First-principles data

beta-silver mercuric iodide | TASK | theoretical smallest vertical gap minus fundamental gap at the TASK level: 0.00 eV
Lu2CI2 (P-3m1) | TASK | theoretical smallest vertical gap minus fundamental gap at the TASK level: 0.65 eV
zinc monoxide (ZnO) | TASK | theoretical smallest vertical gap minus fundamental gap at the TASK level: 0.00 eV
GeSiON2 (Cm) | TASK | theoretical smallest vertical gap minus fundamental gap at the TASK level: 0.00 eV
Zn2NBr (I-42d) | TASK | theoretical smallest vertical gap minus fundamental gap at the TASK level: 0.00 eV
W(PO4)N (Cmc21) | TASK | theoretical smallest vertical gap minus fundamental gap at the TASK level: 0.00 eV
RhAsS (P213) | TASK | theoretical smallest vertical gap minus fundamental gap at the TASK level: 0.34 eV
beryllium chromate (BeCrO4) (I-4) | TASK | theoretical smallest vertical gap minus fundamental gap at the TASK level: 0.00 eV
cadmium phosphorus triselenide (Cd2P2Se6) (R-3) | TASK | theoretical smallest vertical gap minus fundamental gap at the TASK level: 0.34 eV
Ra2SrBr6 (Immm) | TASK | theoretical smallest vertical gap minus fundamental gap at the TASK level: 0.00 eV
BeW2O7 (Pnn2) | TASK | theoretical smallest vertical gap minus fundamental gap at the TASK level: 0.43 eV
AgHgPS4 (Pc) | TASK | theoretical smallest vertical gap minus fundamental gap at the TASK level: 0.14 eV
Nowotny–Juza LiCdP | TASK | theoretical smallest vertical gap minus fundamental gap at the TASK level: 0.00 eV
MgZnSi2As4 (I-4) | TASK | theoretical smallest vertical gap minus fundamental gap at the TASK level: 0.00 eV
LiNbO3-type zinc metagermanate (R3c) | TASK | theoretical smallest vertical gap minus fundamental gap at the TASK level: 0.00 eV